{"compound": "FeCo4Ni7", "space_group": "P-1", "system": "(001) surface, 18.0 Å film", "method": "BEEF-vdW", "D(E) averaged from about 0.2 eV below to about 0.2 eV above EF [states/eV per atom]": 1.077, "degree of spin polarisation around EF [%]": -72.78, "largest local magnetic moment (spin contribution) [μ_B]": 2.763}
{"compound": "tetragonal BaAuIn2Ge (100)", "space_group": "I4mm", "system": "7.0 Å film", "method": "LDA", "D(E) averaged from about 0.2 eV below to about 0.2 eV above EF [states/eV per atom]": 0.492}